First-principles data

Crystal; Symmetry; Case; Method; Remark; Result
rhombohedral V7Al; R-3m; Zn atom occupying an Al lattice site, 1 in 4; DFT (r2SCAN); -; density of states within about 0.4 eV of the Fermi level 1.228 states/eV per atom
monoclinic RbHgF2Br(010) surface; P21/m; 4.8 Å film; DFT (r2SCAN); -; ionization energy 6.4 eV
monoclinic V3Cr3W2; C2; -; SevenNet-l3i5 (machine-learned potential); -; "shear modulus (Hill average) 51.37 GPa; Young's modulus (Hill average) 143.8 GPa; highest zone-centre vibration of the computed cell 286.9 cm⁻¹; energy of mixing from V3W and Cr3W in the Immm structure -28.98 meV/atom; Poisson's ratio (Hill average) 0.400; longitudinal speed of sound in a polycrystal 5.404 km/s"
Hf2Rh6C; Fm-3m; (111) surface, 13.7 Å film; DFT (r2SCAN); -; surface energy 2.5 J/m²
Ca2RuZn6; P-3m1; (0001) surface, 17.4 Å film; DFT (PBEsol); -; density of states within about 0.2 eV of the Fermi level 0.492 states/eV per atom
monoclinic MgPt5Pd2; C2/m; Ag atom occupying a Pd lattice site, 1 in 8; DFT (r2SCAN); -; density of states within about 0.4 eV of the Fermi level 0.867 states/eV per atom
monoclinic Hf2PtGe2; C2/m; -; hybrid DFT (HSE06); doubtful: it includes the strain energy of another functional's geometry; formation energy -0.9 eV per atom
tetragonal ordered Zr0.5Ti0.5Fe(110) surface; P4/mmm; 6.4 Å film; EAM (force field); -; surface energy 2.1 J/m²
TiTe; P4/nmm; -; HSEsol; -; density of states within about 0.4 eV of the Fermi level 0.502 states/eV per atom
monoclinic CsKO; C2/m; neutral interstitial K, 36-atom cell; DFT (PBEsol); doubtful: the moment doesn't fit the electron count, so bands are partly filled on this k-mesh; "calculated widest gap near the Fermi level 0.510 eV; calculated gap between filled and empty levels 0.000 eV"
rhombohedral SrPtAl2(11-20) surface; R-3m; 6.5 Å film; hybrid DFT (HSE06); doubtful; density of states within about 0.2 eV of the Fermi level 0.638 states/eV per atom
NiAs-type SnCu; -; Si atom occupying a Sn lattice site, 1 in 16; r2SCAN+D3(BJ); -; density of states within about 0.4 eV of the Fermi level 0.315 states/eV per atom